Ni2GaSi3 (C2221), (120) surface, no spin by r²SCAN => work function φ 4.9 eV
GaS (P-62c, no. 190) by HSE06 => calculated Eg^dir 2.71 eV [experimental value: GaS (hexagonal layered, P63/mmc): smallest direct gap 3.1 eV]